Simulation summary

Compound, System, Method, Remark, Bader charge on Ru in the ground state [e], Atoms-in-molecules (AIM) charge on Ru with the core vacancy present and its charge counted [e]
bare Ru(0001) slab, "surface Ru atom (bonded to 9 Ru, and to N and Hf of the adsorbate; 0.1 Å above the adsorbate-free surface's top heavy atom; one of 2 alike) beside the adsorbed product of the step Hf(NMe2)4 → Hf(NMe2)3* + NMe2*, coverage = 0.99/nm2", r2SCAN on r2SCAN+rVV10 geometries, the product may have lower forms, 0.00, -0.26